Computed values

[ωB97M-V//ωB97X-D3(BJ)] the gas-phase dissociation SiCl3(NSi2H6)⁺ → SiCl2(NSi2H6) + Cl⁺ (remark: not checked against measurements): dissociation energy at 0 K = 8.30 eV
[ωB97M-V//ωB97X-D3(BJ)] gas-phase dissociation SnMeEt⁺ → SnEt⁺ + CH3 (remark: not checked against measurements): dissociation energy at 0 K = 1.54 eV
[ωB97M-V//ωB97X-D3(BJ)] formation of SiH(CF₃)⁺ by gas-phase elimination of atomic H from the rearranged molecular ion SiH₂(CF₃)⁺ (remark: not checked against measurements): dissociation energy at 0 K = 5.64 eV
[ωB97M-V//ωB97X-D3(BJ)] gas-phase dissociation Si(NSi2H6)⁺ → Si + NSi2H6⁺ (rearranged) (remark: not checked against measurements): dissociation energy at 0 K = 4.12 eV
[ωB97M-V//ωB97X-D3(BJ)] breakup of free MoO₂(OH)₂⁺ into the OH⁺ fragment ion and its neutral partner MoO₂(OH) (remark: not checked against measurements): dissociation energy at 0 K = 6.67 eV
[ωB97M-V//ωB97X-D3(BJ)] gas-phase dissociation SiF3(dmae)⁺ (rearranged) → SiF3⁺ + dmae, dmae: 2-dimethylaminoethoxo (remark: not checked against measurements): dissociation energy at 0 K = 6.58 eV
[ωB97M-V//ωB97X-D3(BJ)] gas-phase dissociation AlMe(acac)⁺ → AlMe + acac⁺ (rearranged), acac: acetylacetonato (remark: not checked against measurements): dissociation energy at 0 K = 7.41 eV
[ωB97M-V//ωB97X-D3(BJ)] gas-phase fragmentation of the GeCl₃(NC₄H₈)⁻ anion to GeCl₂(NC₄H₈)⁻ and atomic chlorine, ligand: pyrrolidino (remark: not checked against measurements): dissociation energy at 0 K = 2.12 eV